According to rev-vdW-DF2, an ordered monolayer of the phosphonic acid C12H27O3P (R-PO(OH)2 → RPO3* + H2, R = dodecyl) on bare Cu(100) substrate (coverage 3.94 molecules nm⁻², 1 per surface cell) has a number of tail bonds in the gauche conformation of 0 per cell, a number of adsorbate–surface bonds averaged over the molecules of 4 per molecule and a bond length ⟨r(O_mol–Cu_surf)⟩ of 1.96 Å. At the r2SCAN-D4//ωB97X-D3(BJ) level, gaseous V(O)H3 (name: trihydridooxovanadium) (remark: not checked against measurements; lacks the spin-orbit correction) shows an adiabatic ionisation potential (AIP) for forming the rearranged cation of 7.82 eV. At the TASK level, an N vacancy near the interface of SiO2 on Si3N4 (6.2 Å into the amorphous Si3N4 from interface 2, at a site bonded to 3 Si) (remark: one site in one model; a nearby site is lower; a lower state of another sort isn't counted; includes a wider rearrangement of the stack; not converged with the cell's size; the same calculation in HSE06 missed its lab check) shows an effective correlation energy U_eff at charge state +2 of 0.17 eV. According to r2SCAN ΔSCF on r2SCAN+rVV10 geometries, an O atom (bonded to H and O, and to Si of the surface) of intact adsorbed H2O2 on pristine (010) facet of Pnma NiSi (smallest lattice constant b) (surface coverage 0.89 nm⁻²) (remark: its lab check passed, but had no case like this; the thin slab distorts; the surface is metastable, as it has a lower form; at best metastable, as a reacted form is lower) has an O 1s core-level binding energy (CLBE, Fermi-level reference, aligned to one measured peak) of 533.64 eV.